First-principles data

Calculations on FePt2 (I4/mmm) with r2SCAN meta-GGA yield a magnetic moment of 1.3 Bohr magnetons per atom. Calculations on RbNaDy2O4 (P63mc) with HSE06 hybrid DFT (remark: 4f levels left out) yield a calculated direct band gap of 5.27 eV and a calculated E_g^SOC of 5.23 eV. Calculations on the Tb8CrTe13Cl (001) surface (Cmc2_1) with r2SCAN meta-GGA yield a r2SCAN energy change on adsorption of NH3 without dissociation of -1.10 eV. With r2SCAN meta-GGA, we obtain for Ca2NiSi3 (P6/mmm) an atomic volume of 20 Å^3/atom. Calculations on the (310) surface of Ca3SnSe4 (Pm-3m) with r²SCAN+rVV10 yield a surface formation energy of 0.6 J/m2. Calculations on PtAl2Se4 (P-3m1) with rev-vdW-DF2 yield an atomic volume of 24 Å^3/atom. With r2SCAN meta-GGA, we obtain for the HfTaSi (110) surface (Pnma) a work function Φ of 4.0 eV. Calculations on CuNiTe (P4/nmm) with r2SCAN meta-GGA yield an atomic volume of 16 Å^3/atom. With r2SCAN meta-GGA, we obtain for Ti6N7 (P-3m1) a shear modulus of elasticity of 184 GPa and a Young's modulus (Y) of 455 GPa. Calculations on NaBa4B3N6 (Im-3m) with HSE06 hybrid DFT yield a calculated direct band gap of 3.71 eV. Calculations on BiO2 (P4/m) with r²SCAN+rVV10, with faces that a learned potential relaxed and DFT didn't yield a formation energy of a 5 nm nanoparticle from MLIP-relaxed slabs (no DFT relaxation) of -0.934 eV atom⁻¹. With HSEsol, we obtain for Mg24IrN15 (R-3) a calculated E_g of 2.2 eV. With r2SCAN meta-GGA, we obtain for Mg4Ta6GeC8 (P2/m) a magnetic moment of 0.0 Bohr magnetons per atom. With r2SCAN meta-GGA, we obtain for the HfTa (010) surface (Cmmm) a work function Φ of 4.1 eV. With r2SCAN meta-GGA, we obtain for PtAg3 (P6_3/mmc) an atomic volume of 17 Å^3/atom. Calculations on the (311) surface of rock-salt SnSe (Fm-3m) with r²SCAN+rVV10 yield a work function Φ of 4.0 eV. In experiments on SnSe (Pnma), the work function is 3.9 eV. Calculations on the TaGa3 (10-12) surface (P6/mmm) with r2SCAN meta-GGA yield a surface formation energy of 1.1 J/m2. Calculations on KSc3S5 (Pnma) with r2SCAN meta-GGA yield an atomic volume of 23 Å^3/atom. Calculations on the AgSbO3 (210) surface (Fd-3m) with r2SCAN meta-GGA (remark: may be polar) yield a surface formation energy of 1.3 J/m2. With RPBE, we obtain for the (110) surface of full-Heusler Ni2HfSn (Fm-3m) an energy of carbon adsorption with the revised Perdew–Burke–Ernzerhof (RPBE) functional of 1.55 eV. Calculations on CuMn14S14I (I-4) with HSE06 hybrid DFT yield a D_calc of 3.46 g/cc and a decomposition energy (negative if stable) of 32 meV atom⁻¹. Calculations on the (01-18) surface of Zr3Ni6Al2 (R-3m) (no spin) with r2SCAN meta-GGA yield a surface formation energy of 2.0 J/m2. With r2SCAN meta-GGA, we obtain for the Cs3ErAs2 (111) surface (Ia-3) (remark: 4f levels left out) an IP of 1.7 eV. Calculations on the NaLiNb2Te4 (001) surface (C2/m) with r²SCAN+rVV10 yield a work function Φ of 2.1 eV. Calculations on the Sc4Cu7Be (10-13) surface (P-3m1) with r2SCAN meta-GGA yield a surface formation energy of 1.7 J/m2. Calculations on KNa7Ba4Mg4(PO4)8 (P1) with r2SCAN meta-GGA yield a ΔH_f of -2.8 eV atom⁻¹. Calculations on the (010) surface of LaRu (Cmcm) with r2SCAN meta-GGA (remark: on (010), C next to La, H to La and Ru) yield a r2SCAN E_act for surface dissociation of CH4 (gas-phase initial state) of 0.58 eV, a r2SCAN activation energy for dissociation of adsorbed CH4 of 0.69 eV and a r²SCAN transition state energy for dissociative chemisorption of CH4 of 0.58 eV. Calculations on SrCaSn (Pnma) with r²SCAN+rVV10 yield a magnetic moment of 0.0 Bohr magnetons per atom. Calculations on the Li2H4TeO6 (010) surface (C2/m) with r²SCAN+rVV10 (remark: perhaps lowered by a distortion) yield a surface formation energy of 0.3 J/m2. Calculations on K6TeS2 (Immm) with HSE06 hybrid DFT yield a calculated E_g of 2.9 eV. Calculations on PtGeS (P2_13) with r²SCAN+rVV10 yield a bulk elastic modulus of 153 GPa. With a learned potential, on a structure that the potential relaxed and DFT didn't, we obtain for Ti9V5P7Te14 (P3c1) an equilibrium volume V_0 from ML force field relaxation only (no DFT relaxation) of 21.76 Å^3/atom, a formation energy from a machine-learning potential on its own relaxed structure without DFT relaxation of -0.803 eV atom⁻¹ and an energy relative to competing phases from a machine-learning potential, on a geometry optimized with the potential but not with DFT of 58 meV atom⁻¹.